Simulation summary

At the DFT-PBEsol level, Fe5AlV2 in C222 (remark: doubtful: the cell and its end members may not have kept one structure) shows a formation energy referenced to the I4/mmm phases of VAl3 and VFe3 of -59.20 meV atom⁻¹.